First-principles data

Calculations on CsLuO2 [I-42d, No. 122] with r2SCANh yield a magnetic moment per atom of 0.00 μB/atom.